First-principles data

Formula, Space group, System, measured, Method, Remark, E_surf [J/m2]
trigonal MgZn₂Te₃, P3m1, "(112̄0) facet, 8.7-Å-thick slab", -, DFT (LDA), doubtful: it includes the strain energy of another functional's geometry, 0.39
Au, Im-3m, "(001) surface, 5.0 Å film", "Au (Fm-3m): mean surface energy 1.41 J/m² (at melting point, in vacuum, zero creep)", DFT-PBE, -, 1.02
delta-WN, P6̄m2, "(112̄0) facet, 10.0-Å-thick slab", -, DFT-PBE, -, 1.70
InSb, -, "(110) facet, 4.7-Å-thick slab", -, BLYP, doubtful: it includes the strain energy of another functional's geometry, 0.18
tetrataenite (FeNi), -, "(110) facet, 8.7-Å-thick slab", -, r2SCAN+rVV10, doubtful: it includes the strain energy of another functional's geometry, 2.90
cubic MoRuSi, F4̄3m, "(110) facet, 4.1-Å-thick slab", -, DFT (LDA), doubtful: it includes the strain energy of another functional's geometry, 2.77
CdZnSeTe, P3m1, "(11-20) surface, 4.4 Å film", -, PET-OMat-S (machine-learned potential), -, 0.18
zincblende CdO, -, "(110) facet, 10.9-Å-thick slab", "CdO (Fm-3m): mean surface energy 0.5 J/m² (rough surface enthalpy from heat of dissolution of powder, heat of solution calorimetry)", MACE-MPA-0 (machine-learned potential), -, 0.71